First-principles data

formula & symmetry & system & functional & remark & result \\
\hline
C$_4$H$_4$N$_8$ & #14 & - & SevenNet-l3i5+D3(BJ) (machine-learned potential) & doubtful: it relaxed to a cell whose proportions differ from the given one's by over 8% & formation energy from the elements 0.3 eV/atom \\
Ag$_2$BaO$_3$SeSi & #35 & - & HSE06 hybrid DFT & - & CBM effective mass 0.35 m_e \\
spinel Co$_3$Se$_4$ & #227 & - & PBEsol+SOC & - & calculated E$_g$ 0.0 eV \\
C$_2$MnO$_6$Pb & #166 & - & SevenNet-l3i5 (machine-learned potential) & - & volume per atom 13 Å³ per atom \\
GeO$_8$Pb$_2$Zn$_2$ & #12 & - & DFT (PBEsol) & doubtful & hole eff. mass (directional harmonic avg.) 3.628 m_e \\
BrCs$_2$F$_6$Fe & #139 & spins alternating (101) planes & LDA+U & doubtful: the cells may differ in a second way, such as a distortion that only some of them made, so their differences needn't come from the stated change & volume per atom 17 Å³ per atom \\
S$_3$Se$_2$Sn$_3$Te & #156 & - & MVS & - & mean density of states in a window of roughly ±0.2 eV centred on E$_F$ 0.096 states/eV per atom \\
Al3NbMo4 & P4/mmm & -1.5% biaxial strain in the (100) plane & PBEsol+DMFT & - & max. long-lived d moment (PM state) 0.110 μB; max. instantaneous d moment 1.759 μB; m*/m$_{band}$ 1.122 \\
MnPtTe & #160 & - & PBEsol+DMFT & - & calculated E$_g$ 0.0 eV \\
Ga$_5$HfMn$_2$ & #139 & no spin & vdW-DF-cx & - & mean density of states in a window of roughly ±0.4 eV centred on E$_F$ 1.102 states/eV per atom \\
BrCs$_2$I$_5$K$_4$ & #38 & - & HISS+SOC & - & calculated E$_g$ 4.8 eV \\
PbMgSe2 & Pmc21 & - & DFT (PBEsol) & - & calculated direct gap E$_g$,dir 1.840 eV \\